Computed values

formula, space group, system, theory, remark, result
gas-phase reaction Li(iPr-amd) + H2O → Li(OH) + HiPr-amd, -, "iPr-amd: N,N'-diisopropylacetamidinato", ωB97M-V//PBE0-D3(BJ), not checked against measurements, G(products) − G(reactants) at 500 K and 1 bar 24 kJ mol⁻¹; G(products) − G(reactants) at 700 K and 1 bar 20 kJ mol⁻¹
rutile germania, "P4₂/mnm, #136", Ag_Ge, HSE, this charge state isn't settled, dNN(Ag–O) at q = +1 1.94 Å; off-centre displacement of the Ag atom at charge +1 0.00 Å; dNN(Ag–O) at q = 0 1.94 Å; off-centre displacement of the Ag atom at charge 0 0.00 Å; dNN(Ag–O) at q = -1 2.04 Å; off-centre displacement of the Ag atom at charge -1 0.00 Å
iodine loss from adsorbed SiCl₃I (SiCl₃I* → SiCl₃* + I*) on the Mo/Si-terminated (110) slab of tetragonal MoSi₂, -, -, harmonic transition-state theory on RPBE//rev-vdW-DF2, -, "decadic logarithm of the forward rate coefficient in s⁻¹ at 200 °C 9.5; decadic logarithm of the forward rate coefficient in s⁻¹ at 300 °C 10.0; decadic logarithm of the forward rate coefficient in s⁻¹ at 400 °C 10.4; common logarithm of the rate constant of the back reaction in s⁻¹ per site, at 300 °C and unit coverages 5.6; base-10 logarithm of the reactive sticking coefficient at 300 °C -0.6"
"MFM capacitor at V = 0 (film: Pca21 ZrO₂ (001), both electrodes: TiN (111) with Ti termination)", -, "8 cation planes thick, rock-salt TiN strained to fit the film, abrupt single-domain model, polarization counted from cubic fluorite, with 1 O removed for each outermost cation at its top interface, polarized toward the top interface", PBEsol on r2SCAN+rVV10 geometries, not checked against measurements; the film became distorted at an interface; includes any change in the interface's reconstruction, "reduction energy of the stoichiometric interface (relative to O₂ at 0 K, uncorrected) 5.23 eV per O removed"
clean ZrN(100) surface, -, "ordered monolayer of the carboxylic acid C7H6O2 (R-COOH → RCOO* + ½ H2, R = phenyl), 3.82 molecules per nm², 2 per cell", optB88-vdW on rev-vdW-DF2 geometries, not checked against measurements; noisy by about 0.05 eV, work function of the surface without the monolayer 2.70 eV
low-density amorphous InGaZnO₄ (5.24 g/cm³), -, "O atom (bonded to 3 In and 1 Zn; to 2 In and 2 Zn without the defect; 3.03 Å from the defect) at an O vacancy with one H 4.2 Å away (charge -1; as H on metal; the missing O was bonded to 2 In and 1 Zn; the metals nearest to the vacant site are In at 1.6 Å, In at 1.8 Å, Zn at 2.2 Å, Zn at 2.6 Å and In at 3.4 Å)", r²SCAN, "not checked against measurements; a learned potential made the glass; metals trap two of the electrons, and in HSE06 such forms are almost never as stable as charge +1; without the cell's charged background, about 0.2 eV higher per unit of positive charge; with the core hole its sign may differ", initial-state oxygen 1s core-electron binding energy minus its mean value in the film without defects 0.17 eV; initial-state oxygen 1s core-electron binding energy minus that of the same atom without the defect 0.46 eV
"IrCl₃ + (CH₃)₂NNH₂ → Ir(CH₃N(CH₃)NH)Cl₂ + HCl (protonolysis, gas phase)", -, -, PW6B95-D3(BJ)//ωB97X-D3(BJ), the same calculation in ωB97M-V missed its lab check on activation energies; strong spin-orbit coupling is left out, "TS enthalpy relative to isolated reactants (triplet surface, T = 298 K) -63.1 kJ mol⁻¹"
B_i at the CoSi₂(111)/Ru(0001) CSL interface (Si-terminated CoSi₂), -, "one solute atom per 0.86 nm², matched at 7:13 surface cells, rotated by 5.2°, Ru strained by 2% and 2%", r²SCAN, "this method missed its lab check; an idealized interface, with no sites tried inside the Ru; it's nearly two separate defects in one place; on the faces it's nearly two separate defects; the conductor would break within itself first", "Rice-Wang ΔW_sep per solute, solute retained on the cleaved CoSi₂ surface (< 0 embrittling) 0.40 eV; ΔW_sep (solute on the CoSi₂ fracture surface) 0.07 J/m^2"
zinc-blende GaAs, F-43m, "Au on Ga's site, net spin 3 μB at charge +1 and 2 μB at charge 0", HISS, "the spin is unsure; such barriers missed their lab check, and real ones can be far lower", "classical barrier to hole trapping by the defect in charge state 0, from configuration-coordinate curves 0.02 eV; ΔEb for h⁺ capture (Marcus), initial charge state 0 0.02 eV"
carbon substituting for oxygen together with added hydrogen near the amorphous HfO₂/amorphous InGa₃Zn₂O₈ interface, -, 1.9 Å into the amorphous InGa3Zn2O8 from interface 1, r²SCAN, one site in one model; the passivant doesn't stay bonded at the defect; this method missed its lab check, "oxygen-hydrogen bond length, charge state +7 0.970 Å; harmonic O–H stretching wavenumber in charge state +7 3706 cm⁻¹; anharmonic O-H stretch vibration wavenumber, q = +7 3536 cm⁻¹; harmonic O-D stretch wavenumber at charge state +7 2698 cm⁻¹; anharmonic ν(O-D), q = +7 2607 cm⁻¹"
a-InZnO (In:Zn = 1:1), -, "O atom (neighbours Zn at 1.90 Å (which has 4 O), Zn at 1.98 Å (4 O), Zn at 2.00 Å (4 O), In at 2.13 Å (5 O)), defect-free, quenched sample 7, 1 eV broadening, energy scale calibrated to ZnO's measured peak", r2SCAN with a full core hole, not checked against measurements; a learned potential made the glass, O K-edge absorption intensity at the top of peak 1 of 3 (as a cross section) 0.94 Mb; O K-edge absorption cross section at the 2nd of 3 peaks 1.05 Mb; O K-edge absorption cross section at the 3rd of 3 peaks 0.44 Mb
amorphous In-Ga-Zn oxide (In:Ga:Zn = 1:1:4), -, "Ga atom (bonded to 4 O; 2.44 Å from the defect) at interstitial H (charge +1; as a hydroxyl; nearest metals Zn at 2.3 Å, Ga at 2.4 Å, Zn at 2.5 Å, Ga at 2.6 Å and Zn at 3.1 Å)", r²SCAN, "not checked against measurements; a learned potential made the glass; includes a lasting rearrangement of the glass; without the cell's charged background, about 0.2 eV higher per unit of positive charge; with the core hole its sign may differ", initial-state gallium 1s core-electron binding energy minus its mean value in the film without defects 0.37 eV; initial-state gallium 1s core-electron binding energy minus that of the same atom without the defect 0.19 eV